Simulation summary

crystal & system & theory & remark & electron-impact TICS at 10 eV [Å²] & electron-impact TICS at 12 eV [Å²] & electron-impact TICS at 15 eV [Å²] & electron-impact TICS at 20 eV [Å²] & electron-impact TICS at 30 eV [Å²] & electron-impact TICS at 50 eV [Å²] \\
\hline
gaseous InOBr & name: bromooxoindium & binary-encounter-Bethe (BEB) theory on G0W0 levels//ωB97X-D3(BJ) & not checked against measurements & 0.0459 & 0.510 & 2.03 & 4.29 & 7.11 & 9.57 \\